First-principles data

r2SCAN+U predicts that NdCuO3 in Pnma has a V/N of 12.3 Å3/atom. r2SCAN+rVV10 predicts that Cu1 F4 Sc2 Te2 in P4/mmm has a V/N of 19.9 Å3/atom. r2SCAN meta-GGA gives Co2SbTe in P-6m2 a net magnetization of 0.67 μB per atom. r2SCAN meta-GGA gives Co2 Cu1 Ge3 in P6₃/mcm a formation enthalpy of 0.02 eV/atom. HSE06 with spin-orbit coupling gives Bi4 Ca1 Fr4 Sr3 in Pm an offset of the lowest direct bandgap above the fundamental bandgap (HSE06 hybrid functional with spin–orbit interaction) of 0.00 eV and an Eg(HSE06) − Eg(HSE06+SOC) of 0.44 eV. RPBE against the same mixture relaxed again predicts that H1 Li3 O5 W1 in P-1 (compare: mixture) has an energy above the competing-phase mixture (RPBE) of 52 meV atom⁻¹. r2SCAN meta-GGA gives Ba2 Nb1 O6 Ti1 in I4₁/amd a calculated density of 6.39 g/cm^3, an energy above the convex hull of competing phases of 6 meV atom⁻¹, a cohesive energy of the solid of 6.50 eV/atom and a N(EF) of 0.22 per eV per atom. derived from diffusion Monte Carlo on cohesion (with LDA's fixed nodes) and from the RPA on formation and cohesion (on r2SCAN's orbitals) gives Al2 Be3 C3 in R-3m a RPA underestimate of E_coh of 0.25 eV/atom.